Simulation summary

At the HISS level, a neutral $\mathrm{Va_{O}}$ center in Fr$_{4}$IrO$_{4}$ (space group C2/m) (36-atom simulation cell) (remark: not the ground state) shows a calculated HOMO-LUMO energy gap ΔE$_{HL}$ of 1.611 eV, a total spin moment m$_{s}$ of the cell of 10 μB and a max. atomic spin moment m$_{s}$ of 1.509 μB.